Computed values

When Ga on Si's site near the interface of amorphous SiO2 on amorphous InGaZnO4 (model 2) (at a depth of 0.6 Å in amorphous SiO2 from interface 1, 4-fold coordinated by O) is calculated with TASK (remark: one site in one model; one charge is only metastable; the same calculation in HSE06 missed its lab check), the Fermi level above the amorphous InGaZnO4 VBM at which charge states 0 and -1 have equal formation energy is -0.10 eV.